Simulation summary

With PBEsol, we obtain for Ta at the bcc Mo Σ9 (114)[1-10] symmetric tilt GB (one solute atom per 0.84 nm²) (remark: only its sign in r2SCAN was checked against measurements) a Δ(2γ_int) per solute atom in the Rice-Wang model, solute in the as-cleaved position (negative = embrittling) of 0.48 eV.

With RPBE, we obtain for fcc Cu symmetric tilt Σ5 (210)/[001] GB with Sb solute (one solute atom per 0.86 nm²) (remark: only its sign in r2SCAN was checked against measurements) a Rice-Wang change in work of separation per solute atom, solute at its most stable site on either fracture surface (negative if embrittling) of -1.14 eV.

Calculations on hcp Ru (20-21)[1-210] symmetric tilt grain boundary containing Ta (one solute atom per 0.72 nm²) with PBEsol (remark: only its sign in r2SCAN was checked against measurements) yield a Rice-Wang change in work of separation per solute atom, solute at its most stable site on either fracture surface (negative if embrittling) of 0.14 eV.